When the (100) surface of BaPb2F5I (P4/nmm) (6.0 Å film) is calculated with HSE06, the electron affinity χ is 2.94 eV.

When the (010) surface plane of orthorhombic BaAg2Te2 (Pnma) (film 4.6 angstroms in thickness) is calculated with HSE06, the electron affinity χ is 2.75 eV.

When the (11-20) surface plane of trigonal ordered Ga0.25Al0.75As0.5Sb0.5 (P3m1) (film 4.2 angstroms in thickness) is calculated with LDA, the electron affinity χ is 3.80 eV.

We ran HSE06 on the (100) surface of HPN2 (P212121) (7.0 Å film) and found that its electron affinity χ is 3.41 eV.